Calculated properties

SOGGA11 gives Pd4CeCa3 (P4/mmm) a maximum local spin moment of 0.218 Bohr magnetons.
PBEsol+SOC gives the (110) surface of Al3Rh2Fe (P4/mmm) (4.1 Å thick) an E_vac − E_F of 4.7 eV.
HSEsol gives the (010) surface of TaAgRb2S4 (Fddd) (13.5 Å thick) an E_vac − E_CBM of 2.5 eV.
r2SCAN+D3(BJ) predicts that Ti2TaP (Cmcm) has a DOS within ~0.4 eV of E_F of 0.636 states/eV per atom.
DFT-LDA predicts that a neutral Se-site vacancy (site 7 of 8) in a sheet of Mo5Se8Te2 (30-atom host supercell) (remark: doubtful) has an E_vac − E_CBM of 4.5 eV.
HSE gives a neutral Ti interstitial in Al2Ti5N3 (R-3m) (40-atom host supercell) a DOS within ~0.4 eV of E_F of 0.350 states/eV per atom.
HSE gives Cd substituting for In (site 3 of 4) in In2AlPSb2 (P3m1) (1 in 16) a calculated energy gap between occupied and unoccupied states of 0.000 eV.
r²SCAN predicts that the (10-10) surface of Pt5Mo (P-62m) (4.1 Å thick) has an average nearest-neighbor distance ⟨d_NN⟩ of 2.685 Å, a separation of the film's two opposite outermost atomic planes of 2.705 Å and a shortest interatomic distance of 2.647 Å.
HSE predicts that a neutral F-site vacancy in CeSF (P4/nmm) (24-atom host supercell) has a net μ_spin per cell of 8.832 Bohr magnetons.
r2SCAN+SOC predicts that Al2Cu2PtRhTi2 (P-4m2) has a DOS within ~0.4 eV of E_F of 0.520 states/eV per atom.
HSE predicts that the (110) surface of AlCuIrZr (F-43m) (8.9 Å thick) has an E_vac − E_F of 3.9 eV.
GGA-PBEsol gives a neutral Co-site vacancy in Ni2CoMgC (P4/mmm) (30-atom host supercell) a DOS within ~0.4 eV of E_F of 0.633 states/eV per atom.